Simulation summary

hexagonal Fe6 Ge6 Mn1 (space group P6/mmm, #191) by r2SCAN -> shear modulus 73 GPa, Young's modulus 182 GPa
griceite (LiF) by r2SCAN -> shear modulus 58 GPa, Young's modulus 139 GPa [measured: shear modulus 48 GPa (cubic, 293 K, polycrystal average from single-crystal data), Young's modulus 110 GPa]
cubic F6 K1 P1 (space group Fm-3m, #225) by r2SCAN -> shear modulus 6 GPa, Young's modulus 15 GPa
tetragonal N1 Ta1 Zr1 (space group P4/nmm, #129) by PBEsol -> shear modulus 102 GPa, Young's modulus 267 GPa
monoclinic Cu11 Mn13 O32 (space group C2/m, #12) by r²SCAN+U -> shear modulus 55 GPa, Young's modulus 148 GPa
Rb2TeS4 (space group C2/m) by r²SCAN+rVV10 -> shear modulus 13 GPa, Young's modulus 33 GPa
monoclinic Cl6 Mg2 V1 (space group C2/m, #12) by r²SCAN+U+rVV10 -> shear modulus 14 GPa, Young's modulus 36 GPa
rhombohedral H9 K1 Mg3 Rb2 (space group R-3m, #166) by r2SCAN -> shear modulus 20 GPa, Young's modulus 49 GPa